First-principles data

r²SCAN predicts that La<sub>2</sub>NiPt<sub>3</sub>In<sub>2</sub> (P3m1, no. 156) has an imaginary dielectric function ε<sub>2</sub> (interband only) at 0.5 eV of 91, an imaginary dielectric function ε<sub>2</sub> (interband only) at 0.75 eV of 43, an imaginary dielectric function ε<sub>2</sub> (interband only) at 1 eV of 24, an imaginary dielectric function ε<sub>2</sub> (interband only) at 1.25 eV of 18, an imaginary dielectric function ε<sub>2</sub> (interband only) at 1.5 eV of 15 and an imaginary dielectric function ε<sub>2</sub> (interband only) at 2 eV of 12.
r²SCAN predicts that Sr<sub>2</sub>LaIn (P4mm, no. 99) has an imaginary dielectric function ε<sub>2</sub> (interband only) at 0.5 eV of 29, an imaginary dielectric function ε<sub>2</sub> (interband only) at 0.75 eV of 38, an imaginary dielectric function ε<sub>2</sub> (interband only) at 1 eV of 33, an imaginary dielectric function ε<sub>2</sub> (interband only) at 1.25 eV of 27, an imaginary dielectric function ε<sub>2</sub> (interband only) at 1.5 eV of 21 and an imaginary dielectric function ε<sub>2</sub> (interband only) at 2 eV of 11.
r²SCAN predicts that Sr3Pd3Zn (Cmcm) has an imaginary dielectric function ε<sub>2</sub> (interband only) at 0.5 eV of 57, an imaginary dielectric function ε<sub>2</sub> (interband only) at 0.75 eV of 50, an imaginary dielectric function ε<sub>2</sub> (interband only) at 1 eV of 32, an imaginary dielectric function ε<sub>2</sub> (interband only) at 1.25 eV of 19, an imaginary dielectric function ε<sub>2</sub> (interband only) at 1.5 eV of 13 and an imaginary dielectric function ε<sub>2</sub> (interband only) at 2 eV of 9.8.
r²SCAN gives La<sub>3</sub>Rh<sub>7</sub>Sn<sub>2</sub> (R-3m, no. 166) an imaginary dielectric function ε<sub>2</sub> (interband only) at 3 eV of 15 and an imaginary dielectric function ε<sub>2</sub> (interband only) at 5 eV of 7.9.
r²SCAN predicts that HfZr<sub>2</sub>Ni<sub>9</sub> (P4/mmm, no. 123) has an imaginary dielectric function ε<sub>2</sub> (interband only) at 3 eV of 27 and an imaginary dielectric function ε<sub>2</sub> (interband only) at 5 eV of 7.6.
r²SCAN predicts that Y<sub>3</sub>Cu<sub>2</sub>In<sub>4</sub> (C2/m, no. 12) has an imaginary dielectric function ε<sub>2</sub> (interband only) at 3 eV of 13 and an imaginary dielectric function ε<sub>2</sub> (interband only) at 5 eV of 7.7.
r²SCAN gives Mg<sub>2</sub>Rh<sub>2</sub>Zn (P4/mbm, no. 127) an imaginary dielectric function ε<sub>2</sub> (interband only) at 0.5 eV of 40, an imaginary dielectric function ε<sub>2</sub> (interband only) at 0.75 eV of 16, an imaginary dielectric function ε<sub>2</sub> (interband only) at 1 eV of 21, an imaginary dielectric function ε<sub>2</sub> (interband only) at 1.25 eV of 27, an imaginary dielectric function ε<sub>2</sub> (interband only) at 1.5 eV of 34 and an imaginary dielectric function ε<sub>2</sub> (interband only) at 2 eV of 16.
r²SCAN predicts that RuPt<sub>8</sub> (I4/mmm, no. 139) has an imaginary dielectric function ε<sub>2</sub> (interband only) at 0.5 eV of 90, an imaginary dielectric function ε<sub>2</sub> (interband only) at 0.75 eV of 93, an imaginary dielectric function ε<sub>2</sub> (interband only) at 1 eV of 76, an imaginary dielectric function ε<sub>2</sub> (interband only) at 1.25 eV of 58, an imaginary dielectric function ε<sub>2</sub> (interband only) at 1.5 eV of 45 and an imaginary dielectric function ε<sub>2</sub> (interband only) at 2 eV of 26.
r²SCAN gives MgAu<sub>5</sub> (C2/m, no. 12) an imaginary dielectric function ε<sub>2</sub> (interband only) at 3 eV of 8.3 and an imaginary dielectric function ε<sub>2</sub> (interband only) at 5 eV of 4.5.
r²SCAN gives YScAu<sub>2</sub>Ga<sub>2</sub> (P-3m1, no. 164) an imaginary dielectric function ε<sub>2</sub> (interband only) at 3 eV of 10 and an imaginary dielectric function ε<sub>2</sub> (interband only) at 5 eV of 11.
r²SCAN predicts that NiAu<sub>5</sub>Zn<sub>4</sub> (P4/mmm, no. 123) has an imaginary dielectric function ε<sub>2</sub> (interband only) at 3 eV of 11 and an imaginary dielectric function ε<sub>2</sub> (interband only) at 5 eV of 4.4.
r²SCAN gives LaOsSi (P4/nmm) an imaginary dielectric function ε<sub>2</sub> (interband only) at 0.5 eV of 19, an imaginary dielectric function ε<sub>2</sub> (interband only) at 0.75 eV of 13, an imaginary dielectric function ε<sub>2</sub> (interband only) at 1 eV of 22, an imaginary dielectric function ε<sub>2</sub> (interband only) at 1.25 eV of 22, an imaginary dielectric function ε<sub>2</sub> (interband only) at 1.5 eV of 13 and an imaginary dielectric function ε<sub>2</sub> (interband only) at 2 eV of 14.
r²SCAN predicts that VRhPtZn (P4mm, no. 99) has an imaginary dielectric function ε<sub>2</sub> (interband only) at 3 eV of 19 and an imaginary dielectric function ε<sub>2</sub> (interband only) at 5 eV of 7.8.
r²SCAN predicts that Ca<sub>6</sub>Al<sub>2</sub>Sb (Immm, no. 71) has an imaginary dielectric function ε<sub>2</sub> (interband only) at 3 eV of 6.5 and an imaginary dielectric function ε<sub>2</sub> (interband only) at 5 eV of 4.9.
r²SCAN predicts that La<sub>2</sub>Pd<sub>2</sub>Sn (Immm, no. 71) has an imaginary dielectric function ε<sub>2</sub> (interband only) at 3 eV of 9.3 and an imaginary dielectric function ε<sub>2</sub> (interband only) at 5 eV of 9.4.
r²SCAN predicts that BaCoZn<sub>2</sub>Ga (P4/mmm, no. 123) has an imaginary dielectric function ε<sub>2</sub> (interband only) at 0.5 eV of 11, an imaginary dielectric function ε<sub>2</sub> (interband only) at 0.75 eV of 6.4, an imaginary dielectric function ε<sub>2</sub> (interband only) at 1 eV of 14, an imaginary dielectric function ε<sub>2</sub> (interband only) at 1.25 eV of 17, an imaginary dielectric function ε<sub>2</sub> (interband only) at 1.5 eV of 17 and an imaginary dielectric function ε<sub>2</sub> (interband only) at 2 eV of 21.